First-principles data

Calculations on Hf4InB2P (No. 187) (fixed Nb4InB2P cell) with LDA (VWN) yield an electronic DOS in a window of about ±0.2 eV centered on the Fermi energy of 0.454 states/eV per atom.